r2SCAN predicts that (10-10) cleavage through a layer of interstitial Li in gallium nitride in P63mc, hexagonal (WZ phase, Li coverage of the plane 1.51 nm⁻² = 1 per 4 primitive surface cells, cell charge q = 0, interlayer distance at the cut 1.84 Å, both surfaces Ga–N terminated) (remark: on a k-mesh that may miss the band edges) has a calculated band-gap energy at an unrelaxed cleavage opening of 0.25 Å of 0.00 eV, a calculated band-gap energy at an unrelaxed cleavage opening of 0.45 Å of 0.00 eV, a calculated band-gap energy at an unrelaxed cleavage opening of 0.65 Å of 0.00 eV, a calculated band-gap energy at an unrelaxed cleavage opening of 0.9 Å of 0.00 eV, a calculated band-gap energy at an unrelaxed cleavage opening of 1.4 Å of 0.00 eV and a calculated band-gap energy at an unrelaxed cleavage opening of 2.2 Å of 0.00 eV. r²SCAN+rVV10 gives (0001) cleavage of molybdenum diselenide in P63/mmc, hexagonal (2H stacking, split between two selenium planes initially separated by 3.24 Å) (remark: on a k-mesh that may miss the band edges) a calculated band-gap energy at an unrelaxed cleavage opening of 1.05 Å of 1.07 eV, a calculated band-gap energy at an unrelaxed cleavage opening of 1.4 Å of 1.08 eV, a calculated band-gap energy at an unrelaxed cleavage opening of 1.9 Å of 1.08 eV, a calculated band-gap energy at an unrelaxed cleavage opening of 2.6 Å of 1.09 eV and a calculated band-gap energy at an unrelaxed cleavage opening of 3.6 Å of 1.10 eV. HSE06 on r²SCAN geometries predicts that gallium antimonide in F-43m, cubic (under uniaxial tension along [111], all other stress components relaxed) (remark: past the first instability in r2SCAN; on a coarse k-mesh that may miss the band edges) has a bandgap at the r2SCAN peak stress of 0.00 eV. HSE06 on r²SCAN geometries predicts that InAs in F-43m (under a constant hydrostatic pressure of 4 GPa, in tension along [100], other stresses relaxed, stress and strain counted from the hydrostatic state) (remark: past the first instability in r2SCAN; on a coarse k-mesh that may miss the band edges) has a bandgap at the r2SCAN peak stress of 0.00 eV.